r2SCAN meta-GGA run on monoclinic HfO2 [P21/c], Nb on Hf's site, net spin 1 μB at charge 0 and 2 μB at charge -1 finished: ΔQ (0/-1) = 1.43 amu^½ Å, peak atomic displacement for the 0/-1 charge-state pair = 0.10 Å